Calculated properties

When interstitial Ir in monoclinic HfO2 [P21/c] (net spin 1 μB at charge 0 and 0 μB at charge -1, in a metastable form at charge -1) is calculated with DFT-r2SCAN (remark: one charge is never the lowest (negative U)), the mass-weighted atomic displacement between the relaxed 0 and -1 charge states is 3.63 amu^½ Å and the largest single-atom relaxation between charge states 0 and -1 is 0.28 Å.